Simulation summary

a (100)-oriented GeSc2Se2Te2 surface (Imm2) (5.6 Å slab) was studied in PBE, where its electron affinity χ equals 4.1 eV.